Computed values

transition-state theory on r2SCAN+rVV10 predicts that the reaction MoO2Cl2 → MoO2Cl* + Cl* at a full inhibitor layer of acetylacetone (enol) (bound by Hacac → C5H7O2* + ½ H2; 2.4 per nm²), less one molecule per cell, on clean (111) facet of Pt (1.67 nm² slab cell, gas phase at 10 Pa) (remark: not checked against measurements; with estimated vibrations) has an activation energy of the reaction from the adsorbed state, from the local Arrhenius slope at 400 °C of 0.14 eV, a log10 of the prefactor of the reaction from the adsorbed state in s⁻¹ at 400 °C of 13.2, a decadic logarithm of the rate coefficient in s⁻¹ for reaction out of the adsorbed state at 400 °C of 12.1, a log10(k_rev/s⁻¹) at 400 °C of 12.2 and a log10(r_fwd / s⁻¹) per site at 400 °C, reverse reaction neglected of 4.2. r²SCAN predicts that an O atom (bonded to 1 In, 1 Ga and 2 Zn; 3.96 Å from the defect) at interstitial H (charge -1; as a hydroxyl; nearest metals Ga at 2.5 Å, Zn at 2.7 Å, In at 2.8 Å, In at 3.1 Å and In at 3.1 Å) in low-density amorphous InGaZnO₄ (4.75 g/cm³) (remark: not checked against measurements; a learned potential made the glass; metals trap two of the electrons, and in HSE06 such forms are almost never as stable as charge +1; includes a lasting rearrangement of the glass; without the cell's charged background, about 0.2 eV higher per unit of positive charge; with the core hole its sign may differ) has an O 1s XPS binding energy shift (initial-state approximation) referenced to the mean of all O sites in the defect-free film of 0.50 eV and an initial-state oxygen 1s core-electron binding energy minus that of the same atom without the defect of 0.38 eV. HSE06 on r2SCAN geometries predicts that an O atom (bonded to 4 Zn; 3.07 Å from the defect) at interstitial H (charge -1; as a hydroxyl; nearest metals In at 2.6 Å, Zn at 2.7 Å, In at 2.8 Å, Zn at 2.8 Å and Zn at 2.9 Å) in amorphous In-Zn mixed oxide with a molar In-to-Zn ratio of 1:2 (remark: such values missed their lab check; a learned potential made the glass; metals trap two of the electrons, and in HSE06 such forms are almost never as stable as charge +1; includes a lasting rearrangement of the glass) has a NQCC C_Q for ¹⁷O of 2.42 MHz. r2SCAN-D4//ωB97X-D3(BJ) gives an intermediate of the gas-phase ligand exchange Ir(C2H4)2Cp + AlH3 → IrH(C2H4)2 + AlH2Cp (on the singlet surface, new bonds made with the old ones still present) (remark: not checked against measurements) a H_rel (298 K, separated reactants as zero) of -91.6 kJ/mol. HSE06 on r2SCAN+rVV10 geometries predicts that wurtzite AlN with Lu on 8.33% of the cation sites ((0001) film at 0% biaxial strain, one quasi-random Al44Lu4N48 cell, uniform polarization reversal through the layered hexagonal structure) (remark: not checked against measurements) has a polarization reversal barrier of 403.1 meV per formula unit. r2SCAN + SOC gives Ca₃Au (Pnma, orthorhombic) (r²SCAN geometry, c < a < b setting) an average carrier speed at the Fermi level of 3.17 ×10⁵ m/s. r²SCAN predicts that the Σ13 (510)[001] symmetric tilt grain boundary in CsCl-type NiAl has a minimum Al-Al distance of 2.54 angstrom, a minimum Al-Ni distance of 2.40 angstrom and a minimum Ni-Ni distance of 2.38 angstrom. LAK on r2SCAN geometries predicts that an O atom (bonded to 2 In, 1 Ga and 1 Zn; 2.53 Å from the defect) at an O vacancy (charge 0; the missing O was bonded to 3 In and 1 Ga; nearest metals In at 1.5 Å, In at 1.9 Å, Ga at 2.4 Å, In at 2.8 Å and Zn at 3.2 Å) in amorphous In-Ga-Zn oxide (In:Ga:Zn = 2:1:1) (remark: such values missed their lab check; a learned potential made the glass; includes a lasting rearrangement of the glass) has a NQCC C_Q for ¹⁷O of -2.72 MHz. LAK on r2SCAN geometries gives an In atom (neighbours O at 2.08, 2.09, 2.13, 2.14 and 2.18 Å; nearest metal Zn at 2.85 Å; 5.18 Å from the defect) at an O vacancy holding one H (charge 0; as H on metal; the missing O was bonded to 2 In and 1 Zn; nearest metals In at 2.3 Å, Zn at 2.5 Å, Zn at 2.6 Å, In at 2.7 Å and In at 2.8 Å) in amorphous In-Zn mixed oxide with a molar In-to-Zn ratio of 1:5 (remark: a learned potential made the glass; the structure isn't a minimum in HSE06; this form is never the stable one in HSE06) a local s spin magnetization inside the PAW sphere of 0.003 electrons, a p component of the local spin magnetization in the PAW sphere of 0.003 electrons and a spin-up minus spin-down d occupation in the atom's PAW sphere of 0.001 electrons. LAK predicts that Al on Hf's site in a stack of monoclinic HfO2(010) between Mo(110) electrodes with 5.6 more O per nm² (3.3 Å from the electrode's outer plane at interface 1, in the monoclinic HfO2, at a site bonded to 7 O, 9.4×10¹³ per cm²) (remark: one site in one model; includes another atom's leaving its site; only its sign was checked against measurements) has an electron injection barrier shift (positive = EWF increase) of 0.05 eV. rev-vdW-DF2 predicts that one Al adatom on pristine θ-TaN(0001) with Ta termination (remark: the same calculation in r2SCAN+rVV10 missed its lab check on barriers) has an Ea for hopping along the fast-diffusion direction of 0.173 eV. ωB97M-V/C-PCM//B3LYP-D4 gives Si(OH)F₂–CH₃ + F⁻(aq) (Si–C cleavage, low-k OSG cluster model) (explicit solvation by 3 further H2O, 1 mol dm⁻³ etchant, by an associative mechanism) (remark: this method missed its lab check) a complexation free energy at 25 °C (reactant complex minus separated reactants) of 17.8 kJ/mol, a G(TS1) − G(separated reactants) for Si–F formation at 25 °C of 25.1 kJ/mol, a Gibbs free energy of the intermediate (adduct) relative to the separated reactants at 25 °C of 9.5 kJ/mol, a Gibbs energy of the second transition state relative to the separated reactants (Si-O forms, Si-C breaks and H transfer, 25 °C) of 143.3 kJ/mol and a free energy of the product complex with respect to the isolated reactants at 25 °C of -98.0 kJ/mol. optB88-vdW//r2SCAN+rVV10 predicts that the reaction O-H* + HfCp2Cl2 → O-Hf(C5H5)2Cl* + HCl (HfCp2Cl2 = dichlorobis(cyclopentadienyl)hafnium) at a full inhibitor layer of acetylacetone (enol) (bound by Hacac + OH* → C5H7O2* + H2O; 3.3 per nm²), less one molecule per cell, on a-HfO₂ slab with 6.7 surface OH per nm² (1.19 nm² supercell) (remark: not checked against measurements; a higher saddle may lie on the way; from a constrained structure, not a true saddle; one patch of a glass that a learned potential made; the true top may be higher) has an ETS relative to the separated reactants of 2.29 eV, a reaction barrier from the adsorbed state of 3.14 eV and an ETS(inhibited) − ETS(uninhibited), each at its best site of 2.97 eV. optB86b-vdW on r2SCAN geometries predicts that Pd diffusion by exchange with a vacancy in Al₃Sc (scandium trialuminide) (Pm-3m, cubic) (substitutional on the Al site, paired with V_Al) (remark: not checked against measurements) has a solute–vacancy binding enthalpy at 0 K (positive when the pair is bound) of -0.11 eV. r²SCAN predicts that Sc-substituted m-phase HfO₂ (P21/c) with a Sc cation fraction of 6.25% and a compensating O-vacancy fraction of 1.56% (fully relaxed, single Hf₃₀Sc₂O₆₃ SQS) (remark: not checked against measurements) has a relative energy (polar Pca2_1 phase = 0) of -62.1 meV per formula unit. ωB97M-V//ωB97X-D3(BJ) gives gaseous SiF3I (name: trifluoroiodosilane) an ionisation energy (vertical) of 10.69 eV and an adiabatic ionization energy of 10.27 eV. r2SCAN+rVV10//rev-vdW-DF2 gives the reaction RuCp2(g) + 1/3 Si3H8(g) → RuSi(s) + 2 CpH(g) + 1/3 H2(g) (remark: this method missed its lab check, putting depositions too far uphill) a reaction energy from total electronic energies of -1.40 eV, a Gibbs free energy of reaction at 200 °C and 1 bar partial pressure of each gas of -2.07 eV, a Gibbs free energy of reaction at 300 °C and 1 bar partial pressure of each gas of -2.23 eV and a Gibbs free energy of reaction at 400 °C and 1 bar partial pressure of each gas of -2.37 eV. transition-state theory on r2SCAN+rVV10 (no better than guessing on published processes) gives the initial uptake of HfCl4 after the inhibitor acetylacetone (enol) (100 Pa; a layer with a one-molecule gap in each cell wherever it stays) on pair of bare Co(0001) and, as its reference, amorphous SiO₂ with 4.1 OH/nm² (precursor supplied at 10 Pa) (remark: this method missed its lab check on sticking probabilities; first steps on ideal surfaces, not a film's selectivity; one patch of a glass that a learned potential made; the slab has a lower form; this approach missed its lab check on selectivity; uptake on Co(0001) may be too high) a log10 of the ratio of the uptake rate on Co(0001) to that on SiO₂ at 150 °C of 0.0, a log10 of the ratio of the uptake rate on Co(0001) to that on SiO₂ at 250 °C of 0.0 and a log10 of the ratio of the uptake rate on Co(0001) to that on SiO₂ at 350 °C of 0.0. r2SCAN+rVV10 gives the reaction Br* + H* → HBr (ligand's removal by adsorbed hydrogen; following HBr → Br* + H*) on bare Ir(111) (1.02 nm² cell) (remark: not checked against measurements) a reaction barrier of 1.57 eV, a barrier for the back reaction of the adsorbed products of 0.02 eV and an overall energy barrier including desorption (largest rise from any state to a later one) of 2.02 eV. r2SCAN ΔSCF on r2SCAN+rVV10 geometries gives an N atom (bonded to 2 C and Si) of intact adsorbed SiH3(NiPr2) on clean TiN(100) (adsorbed at a surface density of 0.86 × 10¹⁴ per cm²) (remark: not checked against measurements; the hole is probably overscreened in this small cell) a ΔBE(N 1s) vs. N bonded to 2 C and Si in SiH₃(NiPr₂)(g) (adsorbate-free surface work function added) of -1.62 eV and a final-state (screening) part of the N 1s shift (relative to N bonded to 2 C and Si in gaseous SiH3(NiPr2), after adding the adsorbate-free surface's work function) of -2.10 eV. r2SCAN+rVV10 predicts that the removal of one surface atom as MgCl2(g) on MgO(100) (initially clean) + 2.8 HCl(ads) per nm² (1.41 nm² surface cell) (remark: not checked against measurements; a rebuilt layer, which a real surface needn't reach; an upper bound) has a removal energy at the easiest site found, with any ligands taken from the surface of 2.81 eV. optB88-vdW//r2SCAN+rVV10 predicts that the reaction PhPO3H2 → PC6H6O3* + H* (PhPO3H2 = phenylphosphonic acid) on amorphous Al2O3 with 7.2 OH per nm² (1.11 nm² cell) (remark: not checked against measurements; one patch of a glass that a learned potential made; the slab has a lower form) has a reaction energy before product desorption, relative to the separated reactants of -2.66 eV. r²SCAN gives an In atom (bonded to 5 O and 1 H; to 5 O without the defect; 1.98 Å from the defect) at interstitial H (charge -1; as H on metal; nearest metals Zn at 1.7 Å, In at 2.0 Å, In at 2.6 Å, Zn at 3.0 Å and Ga at 3.1 Å) in non-crystalline In–Ga–Zn oxide with [In]:[Ga]:[Zn] = 1:2:1 (remark: not checked against measurements; a learned potential made the glass; usually not the lowest form at this charge; without the cell's charged background, about 0.2 eV higher per unit of positive charge; with the core hole its sign may differ) an In 1s XPS binding energy shift (initial-state approximation) referenced to the mean of all In sites in the defect-free film of 0.46 eV and an initial-state indium 1s core-electron binding energy minus that of the same atom without the defect of 0.11 eV. RPBE//rev-vdW-DF2 predicts that the reaction CHC* → CH* + C* on Ru(0001) precovered with 3.9 CO per nm² (surface cell area 1.02 nm²) (remark: not checked against measurements) has an energy change of the surface reaction, each species adsorbed on its own of -0.12 eV. rev-vdW-DF2//r2SCAN+rVV10 gives the removal of one surface atom as YF3(g) on HF/Y₂O₃(111) (bixbyite phase, coverage 3.1 nm⁻², clean starting surface) (1.94 nm² surface cell) (remark: not checked against measurements; an upper bound) a removal energy at the easiest site found, with any ligands taken from the surface of 6.49 eV. r2SCAN molecular dynamics predicts that the recoil ejection of MoO6S from the surface of monolayer of MoS2, then modified (added O: 5.7 per nm²) (MoO₆S with 1 Mo-O bond to the surface given 2.389 eV of translational energy straight out along the normal, its Mo starting 2.66 Å under the highest atom, single run in a 1.40 nm² cell at 0 K) (remark: may be off, as the trajectory didn't conserve energy well) has a local moment μ(MoO₆S) (within atomic spheres, t = 38.04 fs) of 0.00 μ_B, a local moment μ(MoO₆S) (within atomic spheres, t = 92.04 fs) of 0.00 μ_B and a local moment μ(MoO₆S) (within atomic spheres, t = 170.04 fs) of 0.00 μ_B. r2SCAN+rVV10 on r2SCAN geometries predicts that cleavage along the (110) plane of TiSi₂ (titanium disilicide) (Fddd, orthorhombic) (C54 phase, b < a < c, cleaved at the 0.72 Å interlayer spacing, both surfaces Si-terminated) (remark: not checked against measurements; r2SCAN probably overstates the clean faces' magnetism) has a relaxed cleavage energy (sum over both faces, 1×1 cell) of 4.28 J/m^2, a sum of the unrelaxed surface energies of the two cleavage faces (γ1 + γ2) of 5.41 J/m^2 and an ideal cleavage strength (rigid separation, estimated at the opening where the r2SCAN stress peaks) of 31.9 GPa. r²SCAN gives an O atom (bonded to 2 Ga and 1 Zn; 3.52 Å from the defect) at interstitial H (charge -1; as a hydroxyl; nearest metals Zn at 2.5 Å, In at 2.7 Å, Ga at 2.8 Å, In at 2.8 Å and In at 3.0 Å) in non-crystalline In–Ga–Zn oxide with [In]:[Ga]:[Zn] = 1:3:2 (remark: such values missed their lab check; a learned potential made the glass; metals trap two of the electrons, and in HSE06 such forms are almost never as stable as charge +1; includes a lasting rearrangement of the glass) a NQCC C_Q for ¹⁷O of 3.97 MHz and a quadrupole asymmetry parameter η of 0.49. PBEsol (partly with r2SCAN force constants) + T-matrix and Boltzmann transport predicts that the point defect Ni_Ge in zinc-blende GeSi (ordered model, charge q = 0, n_def = 1×10²⁰ cm⁻³) (remark: the same calculation in r2SCAN missed its lab check; rough, as its electronic state depends on the k-points; the real, disordered material conducts heat much less well; the force constants are rough) has a phonon thermal conductivity degradation (T = 300 K) of 77 % and an added lattice thermal resistivity Δ(1/κL) at 300 K of 30 m K/kW. harmonic transition-state theory on r2SCAN+rVV10//rev-vdW-DF2 predicts that MoO(OH)Br₂(a) → MoOBr₂(a) + OH(a) at the Si-terminated MoSi₂(112) surface, tetragonal polymorph (remark: the same calculation in rev-vdW-DF2 missed its lab check on barriers; the surface itself rearranges) has a log10 of the rate constant of the forward reaction in s⁻¹ at 200 °C of 11.6, a log10 of the rate constant of the forward reaction in s⁻¹ at 300 °C of 11.8, a log10 of the rate constant of the forward reaction in s⁻¹ at 400 °C of 12.0 and a base-10 logarithm of the per-site reverse rate constant in s⁻¹ at 300 °C and unit coverages of 4.1. rev-vdW-DF2//r2SCAN+rVV10 gives the etch step (*O)3Si(CH3) + HF(g) + HF(g) → (*O)2SiF(CH3) + *OH + HF(g) (HF breaking the Si-O back bond, with a second HF as the proton's relay) on amorphous SiO₂ slab with 4.1 Si-bound CH₃ groups per nm² of surface (Si site with initial Si-O bond lengths of 1.61, 1.64 and 1.66 Å and Si-C of 1.84 Å, cleavage of the 1.66 Å bond, 1.45 nm² surface cell) (remark: not checked against measurements; may include the release of crowding strain; one patch of a glass that a learned potential made; one site of one small amorphous model) a reaction energy from separated reactants to separated products of -1.61 eV and an E(adsorbed products) − E(separated reactants) of -1.94 eV. PBEsol (partly with r2SCAN force constants) + T-matrix and Boltzmann transport predicts that the point defect Clᵢ in cubic diamond (carbon) ([defect] = 1×10²⁰ cm⁻³, q = -1, ignoring scattering from mobile carriers) (remark: the same calculation in r2SCAN missed its lab check on dopants that give free carriers; from a small supercell, whose images affect the defect strongly) has an avg. phonon-defect scattering rate (ΔIFC only, f = 4 THz) of 0.17 ns⁻¹, an avg. phonon-defect scattering rate (ΔIFC only, f = 6 THz) of 0.92 ns⁻¹, an avg. phonon-defect scattering rate (ΔIFC only, f = 8 THz) of 3.4 ns⁻¹, an avg. phonon-defect scattering rate (ΔIFC only, f = 12 THz) of 55 ns⁻¹, an avg. phonon-defect scattering rate (ΔIFC only, f = 16 THz) of 110 ns⁻¹ and an avg. phonon-defect scattering rate (ΔIFC only, f = 24 THz) of 160 ns⁻¹.